Compound  Symmetry  System  Theory  Result
Bi₂Se₃Sn₂Te₃  #2  (2,2) superlattice  HSE  calculated band gap 0.00 eV
Ag₂BiPSr₂  #156  -  GGA-PBEsol  reflectance at 589 nm 54.50 %; refractive index at 589 nm 4.936; extinction coefficient at 589 nm 2.857; refractive index at 193 nm 1.299; extinction coefficient at 193 nm 1.880
CuIrZr₄  #123  -  GGA-PBEsol  density of states within about 0.4 eV of the Fermi level 0.785 states/eV per atom
SrPtSnSiGe  P4mm  1 + 1 superlattice  HSEsol  volume 20.9 Å³ per atom